Calculations on InGa2Al3As2P4 (P1) with PW91 yield a calculated band-gap energy of 1.4 eV.

Calculations on the (010) surface of TaNbO5 (Cm) (9.6 Å film) with PBE0@PBE yield a calculated band-gap energy of 4.8 eV.

Calculations on the (0001) face of lonsdaleite (carbon) (#194) (d_slab = 6.2 Å, hydrogen termination) with r2SCAN+D3(BJ) yield a calculated band-gap energy of 3.0 eV. As measured, C (diamond, Fd-3m) has a band gap of 5.45 eV (undoped).

Calculations on a (100)-oriented monoclinic CaH4Mg surface (#11) (11.5 Å thick) with HSE06+D3(BJ) yield a calculated band-gap energy of 3.7 eV.